CrNb11O12 (space group I4/mmm, #139), double counting: following, bands: r2scan, kelvin: 600
functional: r²SCAN+DMFT at 600 K, paramagnetic
paramagnetic DMFT band gap: 0.0 eV
DMFT persistent local moment: 2.00 μB
DMFT instantaneous local magnetic moment: 2.5 μB

Fe3Sn6Ge (space group C2/m, #12), double counting: fixed, bands: r2scan, kelvin: 600
functional: r²SCAN+DMFT at 600 K with a fixed double counting, paramagnetic
paramagnetic DMFT band gap: 0.0 eV
DMFT long-time local moment along one axis in the paramagnetic state, maximum over sites: 1.00 μB
maximum DMFT instantaneous local moment √⟨m_z²⟩: 1.96 μB

YTiRh2H12 (space group R-3m, #166), double counting: fixed, bands: pbesol, kelvin: 600
functional: PBEsol+DMFT at 600 K with a fixed double counting, paramagnetic
paramagnetic DMFT band gap: 0.0 eV
m*/m_DFT from DMFT: 1.30
electronic specific heat coefficient γ per formula unit from dynamical mean-field theory: 9.1 mJ/(mol K²)
DMFT long-time local moment along one axis in the paramagnetic state, maximum over sites: 0.30 μB
maximum DMFT instantaneous local moment √⟨m_z²⟩: 1.57 μB

Sc2Fe3Ru (space group P63/mmc), double counting: fixed, bands: r2scan, kelvin: 600
functional: r²SCAN+DMFT at 600 K with a fixed double counting, paramagnetic
paramagnetic DMFT band gap: 0.0 eV
DMFT long-time local moment along one axis in the paramagnetic state, maximum over sites: 1.00 μB
maximum DMFT instantaneous local moment √⟨m_z²⟩: 2.04 μB

CoPd2Se2 (space group Ibam, #72), double counting: fixed, bands: pbesol, kelvin: 600
functional: PBEsol+DMFT at 600 K with a fixed double counting, paramagnetic
paramagnetic DMFT band gap: 0.0 eV
m*/m_DFT from DMFT: 1.33
electronic specific heat coefficient γ per formula unit from dynamical mean-field theory: 10.3 mJ/(mol K²)
DMFT long-time local moment along one axis in the paramagnetic state, maximum over sites: 0.26 μB
maximum DMFT instantaneous local moment √⟨m_z²⟩: 1.49 μB

ZrNiAsH (space group P-6m2, #187)
functional: PBEsol+DMFT at 600 K with a fixed double counting, paramagnetic
paramagnetic DMFT band gap: 0.0 eV
m*/m_DFT from DMFT: 1.10
electronic specific heat coefficient γ per formula unit from dynamical mean-field theory: 0.6 mJ/(mol K²)
maximum DMFT instantaneous local moment √⟨m_z²⟩: 0.97 μB
DMFT long-time local moment along one axis in the paramagnetic state, maximum over sites: 0.00 μB

FePt2 (space group I4/mmm)
functional: PBEsol+DMFT at 600 K with a fixed double counting, paramagnetic
paramagnetic DMFT band gap: 0.0 eV
maximum DMFT instantaneous local moment √⟨m_z²⟩: 2.88 μB
DMFT long-time local moment along one axis in the paramagnetic state, maximum over sites: 2.67 μB

Ba2NiCoN2 (space group C2/m, #12), double counting: fixed, bands: pbesol, kelvin: 600
functional: PBEsol+DMFT at 600 K with a fixed double counting, paramagnetic
paramagnetic DMFT band gap: 0.0 eV
m*/m_DFT from DMFT: 3.60
electronic specific heat coefficient γ per formula unit from dynamical mean-field theory: 72.2 mJ/(mol K²)
DMFT long-time local moment along one axis in the paramagnetic state, maximum over sites: 1.36 μB
maximum DMFT instantaneous local moment √⟨m_z²⟩: 1.80 μB

Ca5La3Ni2Ti4N12 (space group Amm2, #38), double counting: fixed, bands: pbesol, kelvin: 600
functional: PBEsol+DMFT at 600 K with a fixed double counting, paramagnetic
paramagnetic DMFT band gap: 0.0 eV
m*/m_DFT from DMFT: 2.06
electronic specific heat coefficient γ per formula unit from dynamical mean-field theory: 63.7 mJ/(mol K²)
DMFT long-time local moment along one axis in the paramagnetic state, maximum over sites: 0.49 μB
maximum DMFT instantaneous local moment √⟨m_z²⟩: 1.10 μB

BaFe2P4 (space group I4/mmm, #139), double counting: fixed, bands: pbesol, kelvin: 600
functional: PBEsol+DMFT at 600 K with a fixed double counting, paramagnetic
paramagnetic DMFT band gap: 0.0 eV
m*/m_DFT from DMFT: 1.35
electronic specific heat coefficient γ per formula unit from dynamical mean-field theory: 13.8 mJ/(mol K²)
DMFT long-time local moment along one axis in the paramagnetic state, maximum over sites: 0.32 μB
maximum DMFT instantaneous local moment √⟨m_z²⟩: 1.72 μB

NaCaNi2N2 (space group P4_2/nnm, #134), double counting: fixed, bands: r2scan, kelvin: 600
functional: r²SCAN+DMFT at 600 K with a fixed double counting, paramagnetic
paramagnetic DMFT band gap: 0.0 eV
m*/m_DFT from DMFT: 1.42
electronic specific heat coefficient γ per formula unit from dynamical mean-field theory: 8.3 mJ/(mol K²)
DMFT long-time local moment along one axis in the paramagnetic state, maximum over sites: 0.14 μB
maximum DMFT instantaneous local moment √⟨m_z²⟩: 1.10 μB

CoRu3Ga4 (space group P4/mmm, #123)
functional: PBEsol+DMFT at 600 K with a fixed double counting, paramagnetic
paramagnetic DMFT band gap: 0.0 eV
m*/m_DFT from DMFT: 1.28
electronic specific heat coefficient γ per formula unit from dynamical mean-field theory: 21.6 mJ/(mol K²)
maximum DMFT instantaneous local moment √⟨m_z²⟩: 1.45 μB
DMFT long-time local moment along one axis in the paramagnetic state, maximum over sites: 0.22 μB

BaCoN (space group Cmcm, #63), double counting: fixed, bands: pbesol, kelvin: 600
functional: PBEsol+DMFT at 600 K with a fixed double counting, paramagnetic
paramagnetic DMFT band gap: 0.0 eV
m*/m_DFT from DMFT: 3.57
electronic specific heat coefficient γ per formula unit from dynamical mean-field theory: 37.5 mJ/(mol K²)
DMFT long-time local moment along one axis in the paramagnetic state, maximum over sites: 1.05 μB
maximum DMFT instantaneous local moment √⟨m_z²⟩: 1.69 μB

CrCo3P2 (space group P2_1/m, #11), double counting: fixed, bands: r2scan, kelvin: 600
functional: r²SCAN+DMFT at 600 K with a fixed double counting, paramagnetic
paramagnetic DMFT band gap: 0.0 eV
DMFT instantaneous local magnetic moment: 2.73 μB

L12 Mn3Sb (space group Pm-3m, #221), double counting: fixed, bands: pbesol, kelvin: 600
functional: PBEsol+DMFT at 600 K with a fixed double counting, paramagnetic
paramagnetic DMFT band gap: 0.0 eV
DMFT long-time local moment along one axis in the paramagnetic state, maximum over sites: 3.43 μB
maximum DMFT instantaneous local moment √⟨m_z²⟩: 3.60 μB

MnCu3Al4 (space group R-3m, #166), double counting: fixed, bands: pbesol, kelvin: 600
functional: PBEsol+DMFT at 600 K with a fixed double counting, paramagnetic
paramagnetic DMFT band gap: 0.0 eV
DMFT long-time local moment along one axis in the paramagnetic state, maximum over sites: 3.57 μB
maximum DMFT instantaneous local moment √⟨m_z²⟩: 3.71 μB